Calculated properties

Calculations on the gas-phase reaction NbF4 → NbF3 + F with a collision-limit estimate on PBE0-D3(BJ) (remark: not checked against measurements; a ground state's spin is unsure) yield a common logarithm of an upper bound on the high-pressure-limit rate constant in s⁻¹ at 200 °C of -42.5, a common logarithm of an upper bound on the high-pressure-limit rate constant in s⁻¹ at 300 °C of -32.1 and a common logarithm of an upper bound on the high-pressure-limit rate constant in s⁻¹ at 400 °C of -24.8.
Calculations on polar orthorhombic (Pca21) Hf0.5Zr0.5O2 with uncompensated vacancies on 1.56% of the O sites (stress-free, one quasi-random Hf16Zr16O63 cell, uniform polarization reversal with oxygen crossing the cation planes, through Pbcm) with DFT (LDA) (remark: the same calculation in r2SCAN+rVV10 missed its lab check; real films switch at far lower fields) yield an intrinsic switching field from the maximum slope of the energy path, forward of 15.3 MV/cm and an intrinsic coercive field for backward switching, from the steepest slope of the energy path of 15.2 MV/cm.
With DFT-r2SCAN, we obtain for an O atom (bonded to 1 In and 2 Ga; 2.89 Å from the defect) at interstitial H (charge -1; as H on metal; nearest metals In at 1.7 Å, In at 2.0 Å, Ga at 3.2 Å, Ga at 3.5 Å and In at 3.5 Å) in amorphous InGaO_x (In/Ga = 1/1) (remark: such values missed their lab check; a learned potential made the glass; usually not the lowest form at this charge; includes a lasting rearrangement of the glass) a nuclear quadrupole coupling constant C_Q of ¹⁷O of 4.50 MHz and an electric-field-gradient (EFG) asymmetry η of 0.47.
With r2SCAN+rVV10, we obtain for the W monomer at an A step (square microfacet) on Al(111) (remark: this method missed its lab check on metal adatoms; one such structure, met by chance) an adsorption energy from the free atom, once it has entered or rearranged the surface of -7.825 eV.
With PBE0-D3(BJ) on r2SCAN+rVV10 geometries, we obtain for one Kr atom in amorphous SiOCN with 11% H (modelled as Si40O40N18C10H14) (at one cell's lowest site, centred 2.87 Å from the nearest atom of the undisturbed glass, closest contact Kr to H 2.88 Å) (remark: not checked against measurements; the glass is a bond-switching model) a solution energy (relative to the free gas, negative if bound) of -0.36 eV.
With HSE06 on r2SCAN+rVV10 geometries, we obtain for PbTiO3 in its perovskite form (epitaxial (001) film, -3% in-plane biaxial strain, P4mm symmetry) (remark: not checked against measurements; functionals give different forms of the perovskite cell) a calculated bandgap energy of 2.98 eV.
Calculations on gaseous Mo(CH3N(CH3)NH)Cl3 with r2SCAN-D4//ωB97X-D3(BJ) (remark: the singlet is spin-contaminated, so the true gap may be twice this) yield a ΔE(triplet → singlet) of 41.0 kJ/mol.
With DFT-PBEsol, we obtain for interstitial He in zinc-blende SiGe (ordered alloy, lowest-energy configuration along the migration path) (remark: a rival form or path lies close; not checked against measurements) a triply degenerate eigenvalue of the elastic dipole tensor (q = 0, > 0 for dilatation of the crystal) of 2.1 eV.
With HISS, we obtain for O interstitial in amorphous InGaZnO4 (at a site where it rests at charge 0 as a peroxide ion, with O bonded to Ga at 1.85 Å, In at 2.28 Å, In at 2.29 Å, and O bonded to Zn at 1.96 Å, In at 2.22 Å) (remark: a learned potential made the glass; not checked against measurements, and a related check on crystals missed; a single hole may be bound too weakly; one site in one model) a (−/0) thermodynamic transition level below the conduction band edge of 0.92 eV, a (2−/−) thermodynamic transition level below the conduction band edge of 2.00 eV, a (−/0) thermodynamic transition level above the valence band edge of 2.51 eV and a (2−/−) thermodynamic transition level above the valence band edge of 1.43 eV.
Calculations on the reaction Al(N(CH3)2)Cl* → AlCl* + N(CH3)2* on Al-terminated Al3Ta(110) with optB88-vdW//rev-vdW-DF2 (remark: the same calculation in rev-vdW-DF2 missed its lab check) yield a barrier height from the adsorbed reactant to the transition state of 1.13 eV.
With DFT-r2SCAN, we obtain for N on O's site in amorphous Ga2O3 (at an O site originally bonded to Ga at 1.82 Å, Ga at 1.84 Å, Ga at 1.89 Å) (remark: a learned potential made the glass; not checked against measurements, and a related check on crystals missed; one site in one model) a reaction energy for filling the oxygen vacancy with ½N2 (charge state 0 → -1, Fermi level at the CBM, negative if favorable) of -0.69 eV and a reaction energy for filling the oxygen vacancy with ½N2 (charge state +2 → -1, Fermi level at the CBM, negative if favorable) of -1.54 eV.
With RPBE//rev-vdW-DF2, we obtain for the reaction Al(CH3)3* → Al(CH3)2* + CH3* on Ru(0001) precovered with 13.8 Al per nm² (1.02 nm² cell) (remark: the surface itself rearranges) an ETS − E(gas-phase reactant) of 0.30 eV.